Computed values

Cs₂NaNF₆ in Fm3̄m (at p = 9 GPa) was studied in r2SCAN (remark: doubtful), where its orientationally averaged effective hole mass (harmonic average) equals 6.460 m_e.
In₂Al₅As₄P₃ in R3m was studied in N12, where its orientationally averaged effective hole mass (harmonic average) equals 0.277 m_e.
GdInCl6 in C2/c was studied in rev-vdW-DF2 (remark: doubtful), where its orientationally averaged effective hole mass (harmonic average) equals 1.361 m_e.
WO₃ in P4̄2₁m (under biaxial strain of +1.5% in the (110) plane) was studied in PBEsol (remark: doubtful), where its orientationally averaged effective hole mass (harmonic average) equals 1.664 m_e.
orthorhombic SrSnO₃ in Pnma ([001], [010] shear strain component = +5.4%) was studied in PBEsol, where its orientationally averaged effective hole mass (harmonic average) equals 1.849 m_e, its strain energy per atom equals 9.590 meV/atom and its shearing stress (τ) equals 4.274 GPa.
Cs2HfBr5I in I4mm was studied in r2SCAN, where its orientationally averaged effective hole mass (harmonic average) equals 0.974 m_e.
hexachlorobenzene (C₆Cl₆) (biaxially strained by +1% in the (100) plane, cell otherwise fixed) was studied in r²SCAN+D3(BJ)-ATM, where its orientationally averaged effective hole mass (harmonic average) equals 3.176 m_e, its strain energy per atom equals 0.223 meV/atom and its mean in-plane normal stress in the tension-positive convention equals 0.203 GPa.
Fr₄Mg₂Se₃O in Cm was studied in PBEsol, where its orientationally averaged effective hole mass (harmonic average) equals 1.807 m_e.
Within LAK, Ti₃S₅Te in P31m (constrained to the Hf₃S₅Te lattice) is found to have an orientationally averaged effective hole mass (harmonic average) of 0.828 m_e.
Within PBEsol, γ-TeO₂ in P2₁2₁2₁ ([001] axis strained uniaxially by +2%) is found to have an orientationally averaged effective hole mass (harmonic average) of 3.530 m_e, a median photon energy of the optical transitions of 5.939 eV, a strain energy per atom of 0.515 meV/atom and an applied uniaxial stress (σ > 0 for tension) of 0.712 GPa.
CsRb₂PO₄ in I4̄2m was studied in PBEsol (remark: doubtful: two programs disagree under PBEsol), where its orientationally averaged effective hole mass (harmonic average) equals 3.808 m_e.
Within LDA, SrCu₂O₂ in I4₁/amd ([110] axis strained uniaxially by +2.25%) is found to have an orientationally averaged effective hole mass (harmonic average) of 0.764 m_e.